(2×2) phase of fcc-site O on Ir(111) at 1/4 ML coverage, surface Ir atom (bonded to H and 9 Ir; 1.2 Å below the adsorbate-free surface's top heavy atom; one of 3 alike) beside intact adsorbed AlEt3, adsorbate coverage of 0.98 per nm²; r2SCAN on r2SCAN+rVV10 geometries (remark: at best metastable, as a reacted form is lower); Q<sub>Bader</sub> of Ir (ground state) -0.02 e; Bader charge of Ir with the core hole (hole charge included) -0.18 e